First-principles data

crystal  case  functional  remark  segregation energy relative to the equivalent site in bulk Al3Sc (negative if bound), most stable site [eV]
Cu substituting for Sc at the Σ11 (113)[1-10] symmetric tilt grain boundary in L12 Al3Sc  0.9 solute atoms per nm²  DFT (r2SCAN)  not checked against measurements  -1.12